crystal; space group; case; theory; total spin moment per cell [Bohr magnetons]; largest on-site spin moment [Bohr magnetons]
ScPb2NbO6; Amm2; N substituting for O (next to 1 Nb, 1 Pb and 1 Sc), 8.33% N; PW91; 1; 0.736